First-principles data

## isolated magnesium adatom at an A step on Mg(0001)
RPBE results
energy change on moving from the terrace to the foot of the step: -0.684 eV

## single Ti adatom at a close-packed step of Nb(110)
PBEsol results
remark: functionals disagree on its spin
energy change on moving from the terrace to the foot of the step: -1.131 eV

## a single Ta adatom at a B step (with a triangular microfacet) of Co(0001)
r2SCAN+rVV10 results
energy change on moving from the terrace to the foot of the step: -0.793 eV

## single platinum adatom at the B-type step edge, with its triangular microfacet, on rhodium (111)
PBEsol results
energy change on moving from the terrace to the foot of the step: -1.059 eV

## a single Sn adatom at an A step (with a square microfacet) of Os(0001)
PBEsol results
energy change on moving from the terrace to the foot of the step: -1.257 eV

## single Ni adatom at a close-packed step of Cu(100)
PBEsol results
energy change on moving from the terrace to the foot of the step: -0.531 eV

## single chromium adatom at the B-type step edge, with its triangular microfacet, on palladium (111)
r2SCAN+rVV10 results
remark: the adatom is metastable, as it's lower once it enters or rearranges the surface; the slab's magnetism may be an artefact
energy change on moving from the terrace to the foot of the step: -0.865 eV

## a single Zr adatom at a close-packed step of Mo(110)
RPBE results
energy change on moving from the terrace to the foot of the step: -0.899 eV